Computed values

* KLaHf2O6 (potassium lanthanum hafnium oxide) in Amm2: rVV10+U harmonic mean of the directional hole effective masses 1.405 m_e
* Mg2Cd2ZnHgTe6 in C2, +0.5% (100) biaxial strain: PBE+D3(BJ) harmonic mean of the directional hole effective masses 0.167 m_e
* PdPtSe4O10 in P-1: rVV10 (remark: doubtful) harmonic mean of the directional hole effective masses 1.581 m_e
* ScInSi2O7 in C2: PBE harmonic mean of the directional hole effective masses 2.401 m_e
* Cu2InGaO4 in P2/m: LDA+U (remark: doubtful) harmonic mean of the directional hole effective masses 2.267 m_e
* CaCo2Se4 in Fd-3m: WC harmonic mean of the directional hole effective masses 1.768 m_e
* LiH2OBr in Cmcm: PBEsol+D3 (remark: doubtful) harmonic mean of the directional hole effective masses 1.162 m_e
* BaCuOF in P4/nmm: revPBE (remark: doubtful) harmonic mean of the directional hole effective masses 2.813 m_e
* Ga5P4As in I-4m2: PBE harmonic mean of the directional hole effective masses 0.171 m_e
* Ba2SnTiO6 (barium tin titanium oxide) in P4mm, applied [001]–[100] shear of +4.5%: PBEsol (remark: doubtful) harmonic mean of the directional hole effective masses 1.120 m_e
* Ba3AsPO8 in R3m, +1.5% uniaxial strain along [0001]: PBEsol+D3 harmonic mean of the directional hole effective masses 2.518 m_e
* Li2SbNbO6 in R-3, uniaxial [11-20] strain of -2%: r2SCAN harmonic mean of the directional hole effective masses 2.146 m_e
* SrGeMoO6 in P312, -1.5% (11-20) biaxial strain: PBE (remark: doubtful) harmonic mean of the directional hole effective masses 2.577 m_e
* V2O5 (vanadium oxide), ultrathin sheet: PBE (remark: doubtful) harmonic mean of the directional hole effective masses 4.250 m_e
* B1 MgO, uniaxial [111] strain of +3%: WC harmonic mean of the directional hole effective masses 0.848 m_e
* BAl2PAs2 in Imm2: PBEsol harmonic mean of the directional hole effective masses 0.250 m_e
* cubic SbNa3: BLYP harmonic mean of the directional hole effective masses 0.119 m_e
* LaBiAl2O6 (lanthanum bismuth aluminum oxide) in R32: r2SCAN harmonic mean of the directional hole effective masses 1.859 m_e
* Al3As2Sb in I-4m2: r2SCAN harmonic mean of the directional hole effective masses 0.233 m_e
* InAlO3 (indium aluminum oxide) in R3m: LDA (remark: doubtful) harmonic mean of the directional hole effective masses 2.405 m_e
* MgZn3Te4 in P63mc: PBEsol harmonic mean of the directional hole effective masses 0.270 m_e
* YAlN2 in R-3m: WC harmonic mean of the directional hole effective masses 0.451 m_e
* In3GaO6 (indium gallium oxide) in R3, -1.5% (0001) biaxial strain: RPBE (remark: doubtful) harmonic mean of the directional hole effective masses 1.520 m_e
* MnNiC2O6 in R-3: r²SCAN+rVV10 (remark: doubtful) harmonic mean of the directional hole effective masses 4.910 m_e